Within r2SCAN+rVV10, the reaction Si-O + NH3 → Si-NH2 + H-O of one molecule with one Si-O bond in ordinary-density a-SiO2 constructed with a bond-switching algorithm (attack on the Si of an SiO4 unit at one 1.63 Å bond chosen for a low saddle point, leaving O shared by 2 Si with a bridging angle of 131°) (remark: barely checked against measurements; the glass is a bond-switching model; probably about 0.2 eV too low, to judge by coupled cluster on molecules) is found to have a barrier height ΔE‡ relative to the infinitely separated molecule and glass of 0.49 eV and an E_act with respect to the molecule's most favorable state next to the bond of 1.04 eV.
Within r2SCAN+rVV10, the reaction HfCl4 → HfCl3* + Cl* at a full inhibitor layer of 2,2,6,6-tetramethyl-3,5-heptanedione (enol) (bound by Hthd → C11H19O2* + ½ H2; 1.9 per nm²), less one molecule per cell, on clean Ru(0001) surface (in-plane cell area 1.57 nm²) (remark: not checked against measurements) is found to have a ΔETS (vs. separated reactants) of -2.84 eV, an activation barrier from the adsorbed state of 0.21 eV, a ΔE‡ shift of the TS level by the inhibitor (inhibited − uninhibited, best site on each) of -0.02 eV and a ΔEr for forming the adsorbed products from the non-interacting reactants of -2.91 eV.
The reaction O-[C2H5]* + MoO2Cl2 → O-MoO2Cl* + [C2H5]Cl at a full inhibitor layer of iodoethane (bound by EtI + H* → C2H5* + HI; 4.5 per nm²) on a-Al2O3 with a surface OH coverage of 7.2 per nm² (in-plane cell area 1.11 nm²) was studied in rev-vdW-DF2//r2SCAN+rVV10 (remark: not checked against measurements; from a constrained structure, not a true saddle; one patch of a glass that a learned potential made; the slab has a lower form), where its ΔETS (vs. separated reactants) equals 0.71 eV and its activation barrier from the adsorbed state equals 1.49 eV.
Within r2SCAN+rVV10, the reaction Ru(tmm)(CO)3 → Ru(tmm)(CO)2* + CO* (Ru(tmm)(CO)3 = tricarbonyl(trimethylenemethane)ruthenium) at a full inhibitor layer of butanethiol (bound by BuSH → C4H9* + S* + ½ H2; 2.7 per nm²) on clean W(110) surface (in-plane cell area 1.48 nm²) (remark: not checked against measurements; the inhibitors move aside, over an unknown barrier) is found to have a ΔETS (vs. separated reactants) of 0.03 eV, an activation barrier from the adsorbed state of 0.62 eV, a ΔE‡ shift of the TS level by the inhibitor (inhibited − uninhibited, best site on each) of 5.76 eV and a ΔEr for forming the adsorbed products from the non-interacting reactants of -0.97 eV.
Within rev-vdW-DF2//r2SCAN+rVV10, the reaction [C4H7O2]* + Hf(NMe2)4 → NMe2* + [C4H7O2]Hf(NMe2)3 (Hf(NMe2)4 = tetrakis(dimethylamido)hafnium) at a full inhibitor layer of butanoic acid (bound by nPrCOOH + NH2* → C4H7O2* + NH3; 4.3 per nm²), less one molecule per cell, on amorphous Si3N4 with 4.3 NH2 and 4.3 NH per nm² (1.16 nm² cell) (remark: not checked against measurements; a higher saddle may lie on the way; its edge-sharing tetrahedra may be unusually reactive; one patch of a glass that a learned potential made; the slab has a lower form) is found to have a ΔETS (vs. separated reactants) of 2.40 eV and an activation barrier from the adsorbed state of 3.07 eV.
The reaction O-H* + HfCl4 → O-HfCl3* + HCl at a full inhibitor layer of ethanethiol (bound by EtSH + OH* → C2H5S* + H2O; 3.3 per nm²) on amorphous HfO2 with 6.7 OH per nm² (1.19 nm² cell) was studied in optB88-vdW//r2SCAN+rVV10 (remark: not checked against measurements; from a constrained structure, not a true saddle; one patch of a glass that a learned potential made), where its ΔETS (vs. separated reactants) equals -0.77 eV, its activation barrier from the adsorbed state equals 0.60 eV and its ΔE‡ shift of the TS level by the inhibitor (inhibited − uninhibited, best site on each) equals 0.72 eV.